{"formula": "atomic Ag incorporated interstitially in silicon-rich a-SiN:H ([H] = 13 at.%)", "case": "in charge state +2, E_F = (E_VBM + E_CBM)/2, averaged over the most favourable site per cell", "xc": "PBEsol on r²SCAN geometries", "remark": "not checked against measurements; the glass is a bond-switching model; an electronic state is unsure; charge or spin leaves the guest in some cells", "dissolution energy relative to bulk Ag [eV]": 3.47, "formation energy with μ_Ag set to the energy of an isolated Ag atom [eV]": 0.38}
{"formula": "amorphous InGaZnO4 with 6.9 OH per nm²", "case": "band of the antisymmetric Si-Cl stretch of Cl bonded to Si (2 modes per cell) at the reacting site after the step O-H* + O-Si(SiCl3)Cl2* → (O)2Si(SiCl3)Cl* + HCl (earlier: Si2Cl6 binds at O-H and loses Cl as HCl; SiCl3 = trichlorosilyl), 1.2 nm² cell", "xc": "rev-vdW-DF2", "remark": "one small patch, and a learned potential made the glass; the product may have lower forms", "mean bond distance of the stretching bonds [Å]": 2.062}
{"formula": "bare (110) surface of NiAl", "case": "ordered monolayer of the carboxylic acid C13H10O2 (R-COOH → RCOO* + ½ H2, R = biphenyl-4-yl), surface density 3.46 molecules per nm², 2 in each cell", "xc": "r²SCAN+rVV10 on rev-vdW-DF2 geometries", "remark": "not checked against measurements", "grafting energy per molecule from the vapour onto the ungrafted surface (favourable when negative) [eV]": -2.11, "bare-surface work function Φ_0 [eV]": 4.86}
{"formula": "α-cristobalite SiO2(101) with 4.9 single Si-OH groups per nm²", "case": "reaction O-H* + Cu(hfac)2 → O-Cu(hfac)* + Hhfac (first ligand exchange), 1.63 nm² supercell", "xc": "rev-vdW-DF2//r²SCAN+rVV10", "remark": "not checked against measurements", "pre-reaction adsorption energy, negative when bound [eV]": -1.03, "ΔE_rxn from the separated reactants to the separated products [eV]": 0.40, "energy of reaction from isolated reactants to adsorbed products, before any product desorbs [eV]": -0.24, "desorption energy of the gaseous product [eV]": 0.64}